Simulation summary

Calculations on R-3c Ni3C(10-14) on I41/amd HfSiO4(101) with r2SCAN+rVV10 with HSE06 band edges (remark: this method failed a lab check: a barrier's change between two metals on one substrate) yield an n-type barrier height of 3.56 eV and a p-type barrier height of 3.73 eV.
Calculations on P63/mcm Hf5Si3(0001) on P63mc AlN(10-10), fit 2 with r2SCAN+rVV10 (remark: this method failed a lab check: work of separation) yield a work of separation of 2.55 J/m^2.
With r2SCAN+rVV10, we obtain for R-3m LiPb(11-20) on Fm-3m LiF(100), fit 2 (remark: this method failed a lab check: work of separation) a work of separation of 0.274 J/m^2.
With r2SCAN+rVV10, we obtain for ScAlN2(010) [Pmc2_1] [wurtzite (10-10)]/Al2O3(01-12) [R-3c] a work of separation of 2.22 J/m^2, a shortest interatomic distance across the interface of 2.05 Å and an interface dipole of -1.68 eV.
Calculations on N3 Na1 Si2 [P3_1] with DFT (r2SCAN) yield a density ρ of 3.20 g/cm³, an energy relative to the most stable decomposition products of 36 meV atom⁻¹ and a cohesive energy per atom of 5.31 eV/atom.
With DFT (r2SCAN), we obtain for C12 Ge6 Ta9 Ti4 V5 [Cm] a shear modulus of 134 GPa and an E of 335 GPa.
With DFT (r2SCAN), we obtain for the zinc manganese oxide Zn5Mn4O9 [Cmc2_1] an atomic volume of 12.3 Å³ per atom.
With r2SCAN+rVV10, we obtain for CaMoO4(101) [I4_1/a]/CaWO4(101) [I4_1/a], fit 2 a work of separation of 1.73 J/m^2, a shortest interatomic distance across the interface of 2.43 Å and an interface dipole of -0.143 eV.
Calculations on Mg(0001) [P6_3/mmc]/Ta2AlC(0001) [P6_3/mmc] with r2SCAN+rVV10 yield a work of separation of 3.40 J/m^2, a shortest interatomic distance across the interface of 3.01 Å and a contact potential difference V_CPD of -1.28 eV.
Calculations on the tantalum tungsten carbide TaWC2 [P-6m2] (partner: Ni(001)) with DFT (r2SCAN) yield a r2SCAN work of adhesion to Ni(001) of 4.08 J/m^2, a wetting ratio W_ad/2γ with Ni(001) (r²SCAN) of 0.80 and an interfacial energy with Ni(001) (r2SCAN) of 1.68 J/m^2.
Calculations on PdTe(0001) [P6_3/mmc]/Ga2O3(0001) [R-3c] with r2SCAN+rVV10 yield a shortest interatomic distance across the interface of 2.23 Å and an interface dipole of -0.445 eV.
Calculations on SrO(100) [Fm-3m] covered by TaC(100) [Fm-3m] with r2SCAN+rVV10 with HSE06 band edges (remark: this method failed a lab check: a barrier's change between two metals on one substrate) yield an n-type barrier height of 1.51 eV and a p-type barrier height of 3.26 eV.
With r2SCAN+rVV10, we obtain for SiC2N4(110) [Pn-3m]/TiS3(10-1) [P2_1/m] a work of separation of 0.217 J/m^2, a shortest interatomic distance across the interface of 2.18 Å and an interface dipole of -0.103 eV.
With r2SCAN+rVV10, we obtain for HfB2(11-20) [P6/mmm]/AlN(11-20) [P6_3mc], fit 3 (remark: this method failed a lab check: work of separation) a work of separation of 2.36 J/m^2.
With DFT (r2SCAN), we obtain for La2 O1 Ru2 Si2 [P-4m2] (partner: MgO(001)) a W_ad on MgO(001) (r2SCAN) of 0.55 J/m^2 and a W_ad/W_coh on MgO(001) (r2SCAN) of 0.65.
With r2SCAN+rVV10, we obtain for K(110) [Im-3m]/ZnF2(100) [P4_2/mnm] a shortest interatomic distance across the interface of 2.46 Å and an interface dipole of -2.22 eV.
Calculations on eta-Hf3N2 [R-3m] with r2SCAN+rVV10 yield a density ρ of 13.60 g/cm³, an energy relative to the most stable decomposition products of -28 meV atom⁻¹, a cohesive energy per atom of 7.61 eV/atom and a total DOS at the Fermi energy of 0.25 per eV per atom.
With r2SCAN+rVV10, we obtain for SrSn(010) [Cmcm]/Pb(111) [Fm-3m] a work of separation of 0.846 J/m^2, a shortest interatomic distance across the interface of 3.16 Å and a contact potential difference V_CPD of -1.52 eV.
With dielectric-dependent PBE0, we obtain for the a-Si0.8Sc0.2O1.16N0.5–4H-SiC interface (remark: a learned potential made the glass) a calculated energy gap of the insulator of 6.38 eV.
Calculations on MgS(100) [Fm-3m] covered by NiTe2(0001) [P-3m1] with r2SCAN+rVV10 with HSE06 band edges (remark: this method failed a lab check: a barrier's change between two metals on one substrate) yield an n-type barrier height of 2.32 eV and a p-type barrier height of 1.51 eV.
With r2SCAN+rVV10 with HSE06 band edges, we obtain for V(110) on Ta2O5(100) (B-type pentoxide structure) an n-type barrier height of 0.353 eV.
Calculations on F-43m AlAs(110) on R3m BaTiO3(11-20), fit 2 with r2SCAN+rVV10 with HSE06 band edges yield a valence band offset ΔE_v (positive if lower in BaTiO3) of 1.70 eV and a conduction band offset ΔE_c (positive if lower in BaTiO3) of 0.0102 eV.
With r2SCAN+rVV10 with HSE06 band edges, we obtain for CaTiO3(100) [Pnma] on La2Si2O7(011) [P2_1/c], fit 2 a valence band offset ΔE_v (positive if lower in La2Si2O7) of -0.404 eV and a conduction band offset ΔE_c (positive if lower in La2Si2O7) of -3.43 eV.
Calculations on MgPSe3(0001) [R-3]/InGaZnO4(11-20) [R3m] with r2SCAN+rVV10 yield a work of separation of 0.331 J/m^2, a shortest interatomic distance across the interface of 2.99 Å and an interface dipole of -0.307 eV.
Calculations on PtSe2 on ZrS2 with r2SCAN+rVV10 yield an interlayer adhesion energy of 14.4 meV/Å^2, an interlayer distance of 3.36 Å and an interface dipole of -0.100 eV.
With HSE06 + spin-orbit coupling, we obtain for the GaN/InxAl1−xN (x = 0.125) heterojunction grown on In0.125Ga0.875N(0001) (remark: this method failed a lab check: barrier for holes) a valence band offset ΔE_v (positive if lower in In0.125Al0.875N) of 0.426 eV.
Calculations on TiO2(112) [I4_1/amd]/La3TaO7(100) [Cmcm] with r2SCAN+rVV10 yield a work of separation of 0.462 J/m^2, a shortest interatomic distance across the interface of 2.70 Å and an interface dipole of 2.05 eV.
With DFT (r2SCAN), we obtain for Hf6BeGe2 [P-62m] a bulk elastic modulus of 131 GPa.
With r2SCAN+rVV10, we obtain for AlAs(110) [F-43m]/InP(110) [F-43m] a work of separation of 1.85 J/m^2, a shortest interatomic distance across the interface of 2.37 Å and an interface dipole of 0.0896 eV.
With r2SCAN+rVV10, we obtain for the V-W-Co compound V2WCo [P4/mmm] (partner: MgO(001)) a work of adhesion to the MgO(001) surface from r2SCAN with the rVV10 van der Waals correction of 2.60 J/m^2 and a ratio of work of adhesion to work of cohesion for the interface with MgO(001) (DFT, r2SCAN+rVV10) of 0.41.
With r2SCAN+rVV10 with HSE06 band edges, we obtain for Fm-3m Al(111) on Fd-3m Si(111) (remark: this method failed a lab check: a barrier's change between two metals on one substrate) an n-type barrier height of 0.501 eV and a p-type barrier height of 0.615 eV. Experimentally, Al on Si has a Schottky barrier for electrons of 0.72 eV (typical value, n-type) and a Schottky barrier for holes of 0.58 eV (p-type, typical value).
Calculations on GaP(110) [F-43m] on SiC(110) [F-43m] with r2SCAN+rVV10 with HSE06 band edges yield a valence band offset ΔE_v (positive if lower in SiC) of 0.784 eV and a conduction band offset ΔE_c (positive if lower in SiC) of 0.773 eV.